Computed values

Formula & Symmetry & System & Method & Remark & Highest Γ-point phonon frequency [cm-1] \\
\hline
AlGa3As2Sb2 & P3m1 & - & DFT (LDA) & without LO-TO splitting & 355 \\
Zn3HgSe4 & P-43m & - & PET-OMAD-S (machine-learned potential) & without LO-TO splitting & 210 \\
BiIrTi & F-43m & - & DFT-r2SCAN & without LO-TO splitting & 204 \\
Ga3RuMg2 & R-3m & -1% biaxial strain parallel to (0001) & DFT-HSE06 & without LO-TO splitting & 324 \\
BaMgAg2V2O8 & P-3 & +1.5% uniaxial strain along [1-100] & HSE12s & without LO-TO splitting & 939 \\
Mo2Ge & P4/nmm & - & DFT-PBEsol & without LO-TO splitting & 266 \\
stannite-type CdCu2SiTe4 & - & +3% (110) biaxial strain, out-of-plane dimension fixed & DFT-PBEsol & without LO-TO splitting & 323 \\
Mo3Cu & P2/m & on the lattice of Mo3Ag & DFT-r2SCAN & without LO-TO splitting & 201 \\